Task: estimate the LDA on PBEsol geometries result for amorphous Ru48Ta12N40 (melt-quenched) (remark: some light atoms bonded to each other; a learned potential made the glass).
Answer: electronic DOS N(εF) per atom 0.61 states/(eV atom)